First-principles data

DFT-LDA gives Ba2Sr2CuAgSb2 [P-4m2] a calculated band gap E$_{g}$ of 0.18 eV.
rVV10 gives an isolated sheet of triclinic ReTe$_{2}$ [P$\bar{1}$, #2] (layer count 2) a calculated band gap E$_{g}$ of 0.71 eV.